DFT results

GaAu6Mg5 [Immm, orthorhombic] by r²SCAN → states at Fermi level with spin-orbit coupling 0.26 per eV per atom
Nb2AsS10 [P21212, orthorhombic] by r2SCAN+rVV10 → mean electron mass 1.10 electron masses